{"compound": "wurtzite ZnO", "space_group": "P63mc", "system": "+2.25% biaxial strain in the (0001) plane", "method": "Tersoff (force field)", "total energy per atom referenced to zero strain [meV atom⁻¹]": 8.228, "mean in-plane stress σ∥ (positive = tensile) [GPa]": 4.962}